DFT results

Crystal & Case & Method & Remark & Result \\
\hline
Mg + Ga system (two neutral atoms in free space) & lowest electronic state found, head-on collision, by centre-of-mass energy & scalar-relativistic LDA & not checked against measurements & distance of closest approach (at 1 eV) 2.009 Å; distance of closest approach (at 3 eV) 1.811 Å; distance of closest approach (at 10 eV) 1.476 Å; distance of closest approach (at 30 eV) 1.164 Å; distance of closest approach (at 100 eV) 0.887 Å; distance of closest approach (at 300 eV) 0.672 Å \\
reaction cyclo[CH2CH2CHCHCH]* → CpH* + H* on Mo/N-terminated β-Mo2N(001) & - & rev-vdW-DF2 & not checked against measurements & reaction energy (each species adsorbed separately) -0.35 eV \\